Computed values

## Fe2O3 [R-3c]
PBEsol results
cell length a: 4.712 Å
lattice parameter c: 13.21 Å
density: 6.265 g/cm3
mean nearest-neighbor separation: 1.871 Å
average bond length from Fe to its 6 closest atoms: 1.908 Å
experiment: Fe2O3 (hematite, R-3c): density = 5.1 g/cm³ (natural mineral)